LaPd9In2 [P4/mmm], Mg_In, 1 in 4
functional: TM
D(E) averaged from about 0.4 eV below to about 0.4 eV above EF: 0.704 states/eV per atom

L12 Fe3Pt [Pm-3m], Cu substituting for Fe, 1 in 24
functional: DFT (PBEsol)
D(E) averaged from about 0.4 eV below to about 0.4 eV above EF: 1.192 states/eV per atom
spin polarization near the Fermi level: -28.16 %
cell spin magnetic moment: 62.28 μ_B
maximum site-projected spin moment: 2.638 μ_B

ZrTiSe4 [C2/m], Ti_Zr[0], 36-atom cell
functional: DFT (r2SCAN)
remark: doubtful: the average over energy may be far from the value at the Fermi level itself, and can even change the other way
D(E) averaged from about 0.4 eV below to about 0.4 eV above EF: 0.195 states/eV per atom

Zr2ZnN [P63/mmc]
functional: hybrid DFT (HSE06)
D(E) averaged from about 0.4 eV below to about 0.4 eV above EF: 0.322 states/eV per atom

Co2Ag2Cu3 [Cm], Au substituting for Ag (next to 4 Ag, 5 Co and 3 Cu), 1 in 10
functional: HSE12s
D(E) averaged from about 0.4 eV below to about 0.4 eV above EF: 0.223 states/eV per atom

C14 Laves phase BaMg2
functional: DFT (PBEsol)
D(E) averaged from about 0.4 eV below to about 0.4 eV above EF: 0.842 states/eV per atom

MgLa3Al2 [P-3m1], Zr_La (next to 4 Al and 4 Mg), 1 in 18
functional: OFR2
D(E) averaged from about 0.4 eV below to about 0.4 eV above EF: 0.726 states/eV per atom

Y3TaPt12 [P4/mmm], Ta_Y[0] (site 2 of 2), 32-atom cell
functional: DFT (PBEsol)
D(E) averaged from about 0.4 eV below to about 0.4 eV above EF: 0.338 states/eV per atom

SrRh4Ga6 [P-6m2]
functional: OFR2
D(E) averaged from about 0.4 eV below to about 0.4 eV above EF: 0.423 states/eV per atom

indium(III) telluride [C2/m]
functional: r²SCAN+D4
D(E) averaged from about 0.4 eV below to about 0.4 eV above EF: 0.309 states/eV per atom

Ta4Al2CN [P-3m1], S substituting for N, 1 in 4
functional: HSE12+SOC
D(E) averaged from about 0.4 eV below to about 0.4 eV above EF: 0.290 states/eV per atom

Zr2WMo3 [R-3m], Nb substituting for W, 1 in 4
functional: DFT (r2SCAN)
D(E) averaged from about 0.4 eV below to about 0.4 eV above EF: 0.588 states/eV per atom

Ti4W4C5 [R3m]
functional: r²SCAN+SOC
D(E) averaged from about 0.4 eV below to about 0.4 eV above EF: 0.443 states/eV per atom

Hg2Mo2NiIr3 [I4mm]
functional: SG4
D(E) averaged from about 0.4 eV below to about 0.4 eV above EF: 0.595 states/eV per atom
alloy formation enthalpy from the P4/mmm parent compounds HgMoIr2 and HgMoNi2: 0.261 meV per atom

ScPd9Ag2 [P4/mmm]
functional: r²SCAN+SOC
D(E) averaged from about 0.4 eV below to about 0.4 eV above EF: 0.784 states/eV per atom

CaCuSb [P63/mmc], neutral Sb vacancy, 24-atom cell
functional: optB88-vdW
D(E) averaged from about 0.4 eV below to about 0.4 eV above EF: 0.146 states/eV per atom